{"formula": "Al1 Mo4", "sg": "I4/m", "xc": "r2SCAN", "density of states within about 0.2 eV of the Fermi energy [states/eV per atom]": 0.530, "modulus of rigidity (Hill average) [GPa]": 115.1, "VRH Young's modulus [GPa]": 296.3, "elastic constant C11 [GPa]": 383.0, "elastic constant C12 [GPa]": 143.7, "elastic constant C13 [GPa]": 163.0}
{"formula": "C4 Ge3 Pb1", "sg": "Pm", "xc": "LDA", "density of states within about 0.2 eV of the Fermi energy [states/eV per atom]": 0.271}
{"formula": "B1 Pd1 Pt1", "sg": "P2/m", "xc": "HSE06", "density of states within about 0.2 eV of the Fermi energy [states/eV per atom]": 0.200}
{"formula": "PuRu", "sg": "Pm-3m", "case": "+2.4% uniaxial strain along [110]", "xc": "AM05", "remark": "doubtful", "density of states within about 0.2 eV of the Fermi energy [states/eV per atom]": 2.454, "average Fermi velocity [10⁵ m/s]": 1.670, "spin polarisation of the electronic states near the Fermi level [%]": 80.48, "largest single-site spin moment (m_max) [μB]": 4.697, "ΔE vs. the undeformed cell [meV/atom]": 0.464, "stress along the uniaxial loading direction (positive for tension) [GPa]": 0.620}